Simulation summary

Crystal, Case, Theory, Remark, Result
M-phase (P21/c) ZrO2 (-101) film with 8 layers of metal ions and vacuum on both sides, "exchange of one O for 2 F on both faces, 1 per face per 35 Å² cell", one-shot HSE06 on r2SCAN+rVV10 orbitals and geometries, not checked against measurements; the k-mesh can miss a band edge, average ionization potential of the two surfaces 9.36 eV; E_vac − E_CBM averaged over both faces 3.86 eV; theoretical E_g (counting any surface states) 5.5 eV
unsupported (101) nanosheet comprising 5 cationic layers of t-HfO2 (P42/nmc), "indexed to lattice parameters 3.6, 3.6 and 5.2 Å, peroxo groups on both faces, from 1 added O per 45 Å² cell on each", r2SCAN+rVV10, not checked against measurements; the k-mesh can miss a band edge, average ionization potential of the two surfaces 6.89 eV; E_vac − E_CBM averaged over both faces 3.14 eV; theoretical E_g (counting any surface states) 3.8 eV
free-standing (100) slab of antipolar orthorhombic (Pbca) Hf0.5Zr0.5O2 with 6 cation layers, "indexed on a 10.0 × 5.2 × 5.1 Å cell, Hf and Zr in alternate planes, in-plane lattice relaxed, with areas as cut, bare", HSE06 on r2SCAN+rVV10 geometries, this method missed its lab check; the k-mesh can miss a band edge, ionisation energy I from bulk E_v (mean of top and bottom faces) 8.71 eV